Computed values

Calculations on CsAs2S3 [Imm2] with an optimally tuned hybrid with spin-orbit coupling yield a theoretical bandgap of 3.28 eV. With HSE06, we obtain for Ac2AsP [P63/mmc] a theoretical direct band gap of 0.82 eV. With HSE06, as a correction to r2SCAN+rVV10, we obtain for a (001)-oriented KLiMgTe2 surface [I-4m2] (against: InP) an E_vac − E_VBM (HSE06) of 3.74 eV and an electron affinity χ calculated with HSE06 of 0.74 eV. With r2SCAN+rVV10, we obtain for KTh2ONF4 [I-4m2] a net magnetization of 0.00 μB per atom. With HSE06, we obtain for Ba2TbGaSe5 [Cmc21] a mass density of 5.56 g cm⁻³ and a decomposition energy ΔE_d (compound minus competing phases) of 9 meV/atom. Calculations on Mo2O3 [Pbcn] with r²SCAN yield a volume of 10.4 Å^3/atom. Calculations on Mg6Zn5Ga2Sb2O18F2 [I-4] with r²SCAN yield a bulk modulus of 152 GPa. With r²SCAN, we obtain for NaLa(O2)2 [P-1] a mass density of 4.80 g cm⁻³, a decomposition energy ΔE_d (compound minus competing phases) of 46 meV/atom and a cohesion energy of 4.68 eV/atom. With r2SCAN+rVV10, we obtain for ZnInS2 [P-3m1] a volume of 21.6 Å^3/atom. With HSE06, we obtain for Mn3Al3O8 [C2/m] a net magnetization of 0.00 μB per atom. With r²SCAN, we obtain for a (21-30)-oriented MoOsB4 surface [P-6m2] a surface energy per unit area of 3.11 J m-2. With r2SCAN+rVV10, we obtain for GeMoO5 [P4/n] a formation enthalpy of -1.95 eV/atom. Calculations on BiInHf2O8 [P2] with r²SCAN yield a volume of 12.6 Å^3/atom. Calculations on LaFeGe2 [P-1] with r²SCAN yield a mass density of 6.97 g cm⁻³, a decomposition energy ΔE_d (compound minus competing phases) of 45 meV/atom, a cohesion energy of 4.64 eV/atom and a N(E_F) of 0.41 per eV per atom. Calculations on Al6CON4 [P21] with HSEsol yield a net magnetization of 0.00 μB per atom. With r2SCAN+rVV10, we obtain for Pd(SeO3)2 [P21/c] a bulk modulus of 43 GPa. With r2SCAN+D4, we obtain for RhGe16F31 [P1] a mass density of 3.94 g cm⁻³ and a decomposition energy ΔE_d (compound minus competing phases) of 68 meV/atom. Calculations on Mn5CdSb3 [P4/nmm] with r²SCAN (remark: the magnetic order is undecided) yield a net magnetization of 0.24 μB per atom. Calculations on a (11-21)-oriented HfCoGa surface [P-62m] with RPBE yield a RPBE ΔE_ads(*N) of -1.23 eV. Calculations on Ba2CuIrO6 [I4/m] with r2SCAN+U yield a volume of 13.3 Å^3/atom. With r²SCAN, we obtain for a (001)-oriented W6GaSi surface [Pmma] (remark: on (001), next to Ga and Si) a final-state energy for H2 dissociation onto adjacent sites (r2SCAN) of -0.90 eV. Calculations on the (100) surface of Ca7Nb2O12 [P2/c] with r²SCAN yield a surface energy per unit area of 0.86 J m-2. With r2SCAN+rVV10, we obtain for ordered MgTe0.2Se0.8 [I4/m] a formation enthalpy of -1.35 eV/atom. Calculations on Nb4N5 [P63/mmc] (no spin) with r²SCAN yield a formation enthalpy of -1.08 eV/atom. Calculations on Ba3DyRu2O9 [P63/mmc] with r²SCAN yield a mass density of 6.98 g cm⁻³ and a decomposition energy ΔE_d (compound minus competing phases) of -4 meV/atom. Calculations on Cu2MgBeAl2Te4Se2 [P2] with a search for surface states (r2SCAN) (remark: may differ on a face or cut of like energy) yield a theoretical part of the energy gap E_g taken up by surface states of 0.07 eV, a theoretical extent of occupied surface states into the band gap of 0.00 eV and a theoretical extent of unoccupied surface states into the band gap of 0.07 eV. With r2SCAN+rVV10, we obtain for CsScTe3 [Cmcm] a formation enthalpy of -1.05 eV/atom. Calculations on La3Au8Ga3 [C2/m] with r²SCAN yield a mass density of 12.36 g cm⁻³, a decomposition energy ΔE_d (compound minus competing phases) of 22 meV/atom, a cohesion energy of 4.12 eV/atom and a N(E_F) of 0.46 per eV per atom. Calculations on CdIn2GeN4 [I-4] (start: HSE06) with G₀W₀@HSE06 yield a minimum direct G0W0 band gap (HSE06 starting point) of 1.27 eV and a difference between the lowest direct and fundamental band gaps (E_dir − E_g) from G₀W₀ on top of HSE06 of 0.00 eV. Calculations on Bi2Mo3O12 [P21/c] with r²SCAN yield a theoretical bandgap of 2.90 eV. In the lab, Bi2Mo3O12 (P21/c) shows a band gap of 2.88 eV. Calculations on KYHfS4 [Cmcm] with r²SCAN yield a net magnetization of 0.00 μB per atom. With GGA-PBEsol, we obtain for TaCu6Ga6 [Immm] an elastic shear modulus of 69 GPa and a modulus of elasticity in tension of 178 GPa.